Calculations on Ni2PdHfSi4 [No. 6] with r²SCAN yield a reflectance at 589 nm of 52.89 %, a refractive index at 589 nm of 3.118, a k at 589 nm of 3.085, a refractive index at 193 nm of 1.775 and a k at 193 nm of 2.395.

Calculations on bcc Nb (+1.6% equibiaxial strain in (110), other strain components zero) with AM05 yield a reflectance at 589 nm of 54.64 %, a refractive index at 589 nm of 3.329, a k at 589 nm of 3.259, a refractive index at 193 nm of 0.677 and a k at 193 nm of 2.594. Measurements on unstrained Nb (Im-3m) find a refractive index of 2.82 (at 633 nm).